First-principles data

harmonic transition-state theory on r2SCAN+rVV10//rev-vdW-DF2 run on the reaction SiHCl3* → SiHCl2* + Cl* on Co/Si-terminated CoSi(100) precovered with 3.4 CO per nm², 1.17 nm² cell (remark: the same calculation in rev-vdW-DF2 missed its lab check on clean surfaces' barriers; only an estimate, as no saddle converged; the slab's lower magnetic state isn't used) finished: common logarithm of the rate constant of the back reaction in s⁻¹ per site, at 300 °C and unit coverages = 5.1, decadic logarithm of the reactive sticking coefficient at 300 °C in the absence of blocking by the layer = 0.0
rev-vdW-DF2 run on CH2 adsorbed on Rh(111) precovered with 2.5 Me-amd per nm², 1.57 nm² cell, Me-amd: N,N'-dimethylacetamidinate (remark: this method missed its lab check on clean surfaces) finished: formation energy relative to CH4(g) and H2(g) = 0.75 eV
PBEsol on r2SCAN geometries run on an extra Y atom in amorphous SiO2 with one OH group to six Si, charge +2, Fermi level at mid-gap, mean over cells' lowest sites (remark: not checked against measurements; the glass is a bond-switching model) finished: E_sol (ref. bulk Y) = -0.55 eV, solution energy with a gas-phase Y atom as reference = -5.16 eV
r2SCAN+rVV10 run on OH-terminated m-HfO2(001) (7.6 bridging OH nm⁻²), surface Hf atom (bonded to 6 O, and to Cl of the adsorbate; 1.1 Å below the adsorbate-free surface's top heavy atom) beside the adsorbed product of the step O-H* + AlMe2Cl → O-AlMeCl* + CH4, coverage 0.95 per nm² (remark: the product may have lower forms) finished: min. Hf-O bond distance = 1.99 Å, d_max(Hf–O) = 2.33 Å, Hf(surface)-Cl(adsorbate) bond distance = 2.68 Å